crystal & space group & case & theory & result \\
\hline
Nb3Pt2 & P63/mmc & - & DFT (PBEsol) & density of states within about 0.2 eV of the Fermi level 0.919 states/eV per atom; elastic constant C11 188.2 GPa; elastic constant C12 188.4 GPa; elastic constant C13 170.9 GPa; elastic constant C33 300.4 GPa; elastic constant C44 80.39 GPa \\
Ti4Co3Ni & Amm2 & - & DFT (r2SCAN) & density of states within about 0.2 eV of the Fermi level 0.710 states/eV per atom \\
La2Rh2PdSn3 & Amm2 & +2% biaxial strain in the (001) plane & DFT (r2SCAN) & density of states within about 0.2 eV of the Fermi level 0.671 states/eV per atom; energy relative to the unstrained cell 5.845 meV/atom; mean in-plane stress, positive in tension 1.851 GPa \\
La2Zn2Cu & C2/m & - & DFT-LDA & density of states within about 0.2 eV of the Fermi level 0.764 states/eV per atom \\
La4RuAu3 & Pmm2 & - & DFT (r2SCAN) & density of states within about 0.2 eV of the Fermi level 0.708 states/eV per atom \\
NiAgPd2In2 & P3m1 & - & DFT (r2SCAN) & density of states within about 0.2 eV of the Fermi level 0.422 states/eV per atom \\
CoPd2Ni4 & R3m & - & DFT (PBEsol) & density of states within about 0.2 eV of the Fermi level 1.473 states/eV per atom; spin polarisation near the Fermi level -73.93 %; largest spin moment on one atom 1.794 μB \\
IrPt4Ag3 & P3m1 & +0.5% biaxial strain in the (0001) plane & DFT (PBEsol) & density of states within about 0.2 eV of the Fermi level 1.247 states/eV per atom; spin polarisation near the Fermi level 0.99 %; energy relative to the unstrained cell 0.929 meV/atom; mean in-plane stress, positive in tension 1.832 GPa \\